Compound & Symmetry & Functional & Result \\
\hline
Ho4Te3S4 & C2/m & r2SCAN+rVV10 & ΔE_f -2.0 eV atom⁻¹ \\
Fr5OsO6 & C2/m & r2SCAN meta-GGA & saturation magnetisation μ_0M_s 0.041 T \\
BaIr2Sb2 & P21/m & r2SCAN meta-GGA & Ba 5p orbital occupancy per atom 6.0; Ba 5p-band center vs. E_F (occupied states) -13.23 eV; Ir 5d orbital occupancy per atom 8.3; Ir 5d-band center vs. E_F (occupied states) -2.51 eV; Sb 5s orbital occupancy per atom 1.6; Sb 5s-band center vs. E_F (occupied states) -9.99 eV \\
Ca2AlGe2 & P4/mbm & r2SCAN meta-GGA & maximum ρλ over the transport axes 22.0 ×10⁻¹⁶ Ω m² \\